First-principles data

formula	symmetry	case	functional	result
Ag4Mg2Sr	I4/mmm	-	anisotropic Eliashberg theory in r²SCAN	anisotropic Eliashberg Tc with the r2SCAN functional (incl. SOC correction, if any) 0.0 K
Ti3S4	P63/m	-	DFT-PBEsol	G-modulus 58 GPa; Young's modulus E 141 GPa
HfTi4Mo3	R-3m	-	DFT (r2SCAN)	crystallographic density Dx 8.10 g/cc; energy relative to competing phases 26 meV/atom; cohesive energy of the solid 5.32 eV/atom; Fermi-level density of states 1.09 per eV per atom
zinc silicon nitride	I-42d	temperature: 300	Boltzmann equation in PET-MAD, on a structure that the potential relaxed and DFT didn't	coherence (tunnelling) conductivity normalised to total κL at 300 K (BTE, MLIP force constants) 0.42 %; relative contribution of four-phonon processes to the scattering of heat-carrying modes at 300 K, from the Boltzmann transport equation with a machine-learned potential 4.4 %; MFP below which phonons contribute 50% of κ_lat at 300 K (ML potential, BTE) 435.9 nm; κph(300 K) along a from Boltzmann transport with a machine-learned force field 51.08 W m-1 K-1; κ_lat along the b axis at 300 K from the phonon Boltzmann equation with a machine-learned potential 51.08 W m-1 K-1; lattice contribution to the c-axis thermal conductivity at 300 K from Boltzmann transport theory with a machine learning potential (MLP) 51.88 W m-1 K-1
Cd2SiTe2Se2	C2	-	r²SCAN+rVV10	total magnetic moment per atom 0.00 μB per atom
ZrY2N3	P-3m1	-	DFT (r2SCAN)	bulk modulus K 200 GPa
PtS	P42/mmc	-	hybrid DFT (HSE06)	electron complexity factor (HSE06) 4.5; me* (HSE06, lightest direction) 0.24 m0; effective mass m* of electrons along the axis of largest mass from the HSE06 hybrid functional 0.47 m0; min[E_CB2(k) − E_CB1(k)] for k near the CBM (HSE06) 1.56 eV; assured n-type complexity factor calculated with the HSE06 hybrid functional 4.5; assured conduction-band density of states effective mass at the HSE06 level 0.96 m0
Sc2PS	R-3m	-	r²SCAN, Reuss's bound at 300 K	BR (300 K, r2SCAN) 96.8 GPa